Simulation summary

Crystal & Case & Theory & Remark & 0 K thermochemical limit for the reaction [eV] \\
\hline
gas-phase dissociative ionization e⁻ + C6H5Cl → Ph⁺ + Cl + 2 e⁻ & parent molecule: chlorobenzene & CCSD(T)//ωB97X-D3(BJ) & - & 12.35 \\
gas-phase EI fragmentation pathway HfFCl₂ + e⁻ → HfFCl + Cl⁺ + 2e⁻ & - & ωB97M-V//ωB97X-D3(BJ) & not checked against measurements & 18.08 \\
the gas-phase dissociative ionization e⁻ + GaMe2Et → GaMeEt⁺ + CH3 + 2 e⁻ & - & PBE0-D3(BJ)//ωB97X-D3(BJ) & not checked against measurements & 8.94 \\
gas-phase ion-pair formation e⁻ + MoO2(NMe2) → MoO2⁻ + NMe2⁺ + e⁻ & - & CCSD(T)//ωB97X-D3(BJ) & not checked against measurements; some of this molecule's thresholds have a large triples correction; a ground state's spin is unsure; the ion is taken intact, though it has a lower isomer & 10.90 \\
Si(OH)₂ + H⁻ channel of DEA to gaseous SiH(OH)₂ & - & r²SCAN-D4//ωB97X-D3(BJ) & not checked against measurements & 1.27 \\
gas-phase ion-pair formation e⁻ + tBuCHO → tBu⁺ + HCO⁻ + e⁻ & parent molecule: 2,2-dimethylpropanal & B2GP-PLYP-D3(BJ)//ωB97X-D3(BJ) & not checked against measurements & 9.82 \\
reaction Ru(CO)₄(PH₃)(g) + e⁻ → Ru(CO)₃(PH₃)(g) + CO⁺(g) + 2e⁻ & - & B2GP-PLYP-D3(BJ)//ωB97X-D3(BJ) & not checked against measurements & 15.47 \\
CI⁻ + I dissociation channel of electron attachment to an isolated CI₂ molecule & - & CCSD(T)//ωB97X-D3(BJ) & not checked against measurements & 0.35 \\
the gas-phase dissociative electron attachment e⁻ + MeCH=NH → CH3CHN⁻ + H & parent molecule: ethanimine & CCSD(T)//ωB97X-D3(BJ) & not checked against measurements & 3.16 \\
gas-phase dissociative ionization e⁻ + SiMe2(tBu) → SiMe(tBu) + CH3⁺ + 2 e⁻ & - & PBE0-D3(BJ)//ωB97X-D3(BJ) & not checked against measurements & 12.86 \\
the gas-phase ion-pair formation e⁻ + 1,4-C6H4F2 → C6H3F2⁺ (SMILES Fc1[c]cc(F)cc1) + H⁻ + e⁻ & parent molecule: 1,4-difluorobenzene & CCSD(T)//ωB97X-D3(BJ) & not checked against measurements & 13.48 \\
SnCl + F⁻ channel of DEA to gaseous SnFCl & - & r²SCAN-D4//ωB97X-D3(BJ) & not checked against measurements & 1.83 \\
gas-phase EI fragmentation pathway SiClBr₂I + e⁻ → SiBr₂I + Cl⁺ + 2e⁻ & - & ωB97M-V//ωB97X-D3(BJ) & not checked against measurements & 17.48 \\
the gas-phase dissociative ionization e⁻ + WO2H2 → W(O)H2⁺ + O + 2 e⁻ & - & PBE0-D3(BJ)//ωB97X-D3(BJ) & not checked against measurements & 15.70 \\
ionizing electron–Mo(C₆H₆)(CO)₂ collision in the gas phase that yields the Mo(C₆H₆)(CO) cation, a neutral CO fragment and 2 free electrons & - & r²SCAN-D4//ωB97X-D3(BJ) & not checked against measurements & 8.84 \\
the gas-phase ion-pair formation e⁻ + V(O)Me3 → V(O)Me2⁻ + CH3⁺ + e⁻ & - & ωB97M-V//ωB97X-D3(BJ) & not checked against measurements; unsure, as CCSD(T) disagrees & 10.40 \\
gas-phase EI fragmentation pathway PF₂Cl + e⁻ → PFCl + F⁺ + 2e⁻ & - & B2GP-PLYP-D3(BJ)//ωB97X-D3(BJ) & not checked against measurements & 22.58 \\
gas-phase dissociative electron attachment e⁻ + InF3(PMe3) → InF2(PMe3) + F⁻ & - & PBE0-D3(BJ)//ωB97X-D3(BJ) & not checked against measurements & 1.48 \\
gas-phase ion-pair formation e⁻ + [LiH]2 → LiH⁺ (as loosely held pieces) + LiH⁻ + e⁻ & - & CCSD(T)//ωB97X-D3(BJ) & not checked against measurements & 9.36 \\
gas-phase ion-pair formation e⁻ + Fe(CO)4(CNMe) → Fe(CO)4⁺ + CNMe⁻ (as loosely held pieces) + e⁻ & CNMe: methyl isocyanide & ωB97M-V//ωB97X-D3(BJ) & not checked against measurements; far from the other functionals; the double hybrid and the other functionals disagree; a ground state's spin is unsure & 8.76 \\
the gas-phase ion-pair formation e⁻ + MgBr(NH2) → Mg(NH2)⁺ + Br⁻ + e⁻ & - & B2GP-PLYP-D3(BJ)//ωB97X-D3(BJ) & not checked against measurements & 8.08 \\
gas-phase ion-pair formation e⁻ + SnMe3(SMe) → SnMe2(SMe)⁺ + CH3⁻ + e⁻ & - & r²SCAN-D4//ωB97X-D3(BJ) & not checked against measurements & 9.08 \\
gas-phase dissociative ionization e⁻ + SiH2(OMe)2 → SiH2(OMe) + OCH3⁺ (rearranged) + 2 e⁻ & - & CCSD(T)//ωB97X-D3(BJ) & not checked against measurements & 12.25 \\
reaction YCl₂(SH)(g) + e⁻ → YCl₂(g) + SH⁺(g) + 2e⁻ & - & ωB97M-V//ωB97X-D3(BJ) & not checked against measurements & 14.45 \\
gas-phase dissociative electron attachment e⁻ + Ru(EtCp)(CO)2 → Ru(EtCp)(CO)⁻ + CO & - & ωB97M-V//ωB97X-D3(BJ) & not checked against measurements & 1.05 \\
gas-phase dissociative ionization e⁻ + Mo(iPr)Cl5 → Mo(iPr)Cl4 + Cl⁺ + 2 e⁻ & - & B2GP-PLYP-D3(BJ)//ωB97X-D3(BJ) & not checked against measurements & 14.58 \\
gas-phase dissociative electron attachment e⁻ + GaMeBr2 → GaBr2 + CH3⁻ & - & r²SCAN-D4//ωB97X-D3(BJ) & not checked against measurements & 2.99 \\
the gas-phase ion-pair formation e⁻ + GaH2(SMe) → GaH2⁺ + SMe⁻ + e⁻ & - & r²SCAN-D4//ωB97X-D3(BJ) & not checked against measurements & 8.93 \\
ion-pair production in the gas phase (e + AlCl₃(C₂H₄) → C₂H₄⁺ + AlCl₃⁻ + e) & - & PBE0-D3(BJ)//ωB97X-D3(BJ) & not checked against measurements & 9.37 \\
fragmentation of an isolated Ta(SH)₂ molecule into Ta(SH)⁻ and SH upon electron attachment & - & ωB97M-V//ωB97X-D3(BJ) & not checked against measurements; a ground state's spin is unsure & 3.05 \\
electron-impact fragmentation of CFBrI₂ gas into the cation CFBrI⁺ and the atomic anion I⁻ & - & CCSD(T)//ωB97X-D3(BJ) & not checked against measurements & 6.69 \\
gas-phase dissociative electron attachment e⁻ + [Al(NMe2)3]2 → Al(NMe2)3⁻ + Al(NMe2)3 & - & r²SCAN-D4//ωB97X-D3(BJ) & not checked against measurements & 2.00 \\